DFT results

According to DFT-PBEsol, Mn2Al3Ga3 (P2/m) has a density of 6.058 g/cc, an average nearest-neighbor distance of 2.626 Å, an a of 4.717 Å, a b-axis lattice constant of 5.290 Å, a unit-cell edge length c of 4.764 Å and a lattice parameter β (conventional cell) of 112.7 degrees.
At the r2SCAN+D3(BJ) level, SnTe2 (P63mc) shows a density of 6.526 g/cc, an average nearest-neighbor distance of 2.964 Å, an a of 4.154 Å, a unit-cell edge length c of 12.74 Å and a mean bond length between the Sn site and its 6 nearest neighbours of 2.966 Å.
According to DFT-PBEsol, Fe₂Ni₉Sn (P4/mmm) has a density of 9.353 g/cc, an average nearest-neighbor distance of 2.460 Å, an a of 3.567 Å, a unit-cell edge length c of 10.58 Å and a mean bond length between the Sn site and its 12 nearest neighbours of 2.590 Å.
At the rev-vdW-DF2 level, CaSbS2F (P4/nmm) shows a density of 4.003 g/cc, an average nearest-neighbor distance of 2.465 Å, an a of 3.877 Å, a unit-cell edge length c of 13.52 Å and an average distance from the S site to its first coordination shell of 2.689 Å.